Calculated properties

V2MoMn3B4 in Amm2
functional: r²SCAN
ρλ along the worst axis: 25.8 ×10⁻¹⁶ Ω m²
transport spin polarisation: -26 %

Ni6GaSe2 in I4mm
functional: r²SCAN
ρλ along the worst axis: 41.9 ×10⁻¹⁶ Ω m²
transport spin polarisation: 12 %

V3Rh in Cmcm
functional: r²SCAN
ρλ along the worst axis: 14.4 ×10⁻¹⁶ Ω m²

NbVCo in Imma
functional: r²SCAN
ρλ along the worst axis: 14.9 ×10⁻¹⁶ Ω m²

KMn5Se8 in C2/m
functional: r²SCAN
ρλ along the worst axis: 64.9 ×10⁻¹⁶ Ω m²
transport spin polarisation: 100 %

Ta3Mn in Immm
functional: r²SCAN
ρλ along the worst axis: 14.9 ×10⁻¹⁶ Ω m²

LaPd4Zn8 in I4/mmm
functional: r²SCAN
ρλ along the worst axis: 22.6 ×10⁻¹⁶ Ω m²

LiSrSnN in I4mm
functional: r²SCAN
ρλ along the worst axis: 157 ×10⁻¹⁶ Ω m²

Ti4Ga2CN in P-3m1
functional: r²SCAN
ρλ along the worst axis: 27.0 ×10⁻¹⁶ Ω m²

Zr5Mn4Zn in P4/mmm
functional: r²SCAN
ρλ along the worst axis: 124 ×10⁻¹⁶ Ω m²

ZrMoN in P4/nmm
functional: r²SCAN
ρλ along the worst axis: 13.2 ×10⁻¹⁶ Ω m²

ZrAuZn11 in C2/m
functional: r²SCAN
ρλ along the worst axis: 25.4 ×10⁻¹⁶ Ω m²

Sc4AgZn3 in R-3m
functional: r²SCAN
ρλ along the worst axis: 13.9 ×10⁻¹⁶ Ω m²

MgPdCu2 in P4/mmm
functional: r²SCAN
ρλ along the worst axis: 19.5 ×10⁻¹⁶ Ω m²

Rh3Ir2Zn in P4/mmm
functional: r²SCAN
ρλ along the worst axis: 8.83 ×10⁻¹⁶ Ω m²

Mg3Ag2Au in P-3m1
functional: r²SCAN
ρλ along the worst axis: 11.4 ×10⁻¹⁶ Ω m²

LaZn2Sn2 in I4/mmm
functional: r²SCAN
ρλ along the worst axis: 20.6 ×10⁻¹⁶ Ω m²

LaAlSi in I-4m2
functional: r²SCAN
ρλ along the worst axis: 78.5 ×10⁻¹⁶ Ω m²

La2CuAg in Amm2
functional: r²SCAN
ρλ along the worst axis: 20.0 ×10⁻¹⁶ Ω m²
transport spin polarisation: -7 %

ZrNi15In4 in P4/mmm
functional: r²SCAN
ρλ along the worst axis: 37.4 ×10⁻¹⁶ Ω m²
transport spin polarisation: 14 %

Mg2Pt3CuSi4 in P-4m2
functional: r²SCAN
ρλ along the worst axis: 13.0 ×10⁻¹⁶ Ω m²

Ta4NbW3 in Pmmm
functional: r²SCAN
ρλ along the worst axis: 8.24 ×10⁻¹⁶ Ω m²

CuZrTe2 in P21/m
functional: r2SCAN+rVV10
ρλ along the worst axis: 90.3 ×10⁻¹⁶ Ω m²

C14 ZrV2
functional: r²SCAN
ρλ along the worst axis: 17.7 ×10⁻¹⁶ Ω m²
transport spin polarisation: 26 %

omega-iron
functional: r²SCAN
ρλ along the worst axis: 8.47 ×10⁻¹⁶ Ω m²
transport spin polarisation: 50 %

Sc3Au2Sn3 in P-62m
functional: r²SCAN
ρλ along the worst axis: 20.2 ×10⁻¹⁶ Ω m²

La3Ag9Ga2 in Immm
functional: r²SCAN
ρλ along the worst axis: 34.7 ×10⁻¹⁶ Ω m²

ScCrAs2 in R-3m
functional: r²SCAN
ρλ along the worst axis: 47.6 ×10⁻¹⁶ Ω m²
transport spin polarisation: -17 %

MnPd2Ag in I4/mmm
functional: r²SCAN
ρλ along the worst axis: 14.0 ×10⁻¹⁶ Ω m²

BiMoS in C2/m
functional: r2SCAN+rVV10
ρλ along the worst axis: 53.1 ×10⁻¹⁶ Ω m²

CaCu2In3 in Cmcm
functional: r²SCAN
ρλ along the worst axis: 44.4 ×10⁻¹⁶ Ω m²

YCo2Sn2 in P2_1/m
functional: r²SCAN
ρλ along the worst axis: 43.0 ×10⁻¹⁶ Ω m²